Simulation summary

Within WC, Ba2GaO6P (Pmm2) (remark: doubtful: it includes the strain energy of another functional's geometry) is found to have a ΔEf of -2.44 eV per atom. Within r²SCAN, beta-N4Sn3 (remark: doubtful: the gap is so narrow that the bands may be inverted) is found to have a directionally averaged hole effective mass (harmonic mean) of 2.644 m₀.